First-principles data

DFT (PBEsol) gives the indium gallium phosphide In5GaP6 (C2) a longitudinal wave speed cL in a polycrystal of 4.963 km/s, a polycrystalline shear wave velocity of 2.722 km/s and a θD^el of 311.4 K. DFT-LDA predicts that Br replacing Se (next to 3 Mo and 1 Y) in yttrium molybdenum selenide YMo6Se8 (R-3) (site fraction 1/16) has a DOS within ~0.4 eV of EF of 0.287 states/eV per atom. HISS+SOC predicts that YS2 (C2/m) has a calculated E_gap of 3.4 eV. SevenNet-0 (machine-learned potential) predicts that a neutral Te vacancy in Pb3Se2Te (P-3m1) (relative to the pure elements, supercell of 24 atoms) has an E_f of 1.2 eV.